Computed values

Within r2SCAN meta-GGA, Hf2ZrSe3Te3 (space group P3m1, No. 156) is found to have a density of states within about 0.4 eV of the Fermi level of 0.166 states/eV per atom.

Ca2VTaO6 (space group P4/mmm, No. 123) was studied in r2SCAN meta-GGA, where its density of states within about 0.4 eV of the Fermi level equals 0.163 states/eV per atom, its spin polarisation near the Fermi level equals 93.35 % and its largest spin moment on one atom equals 1.730 μB.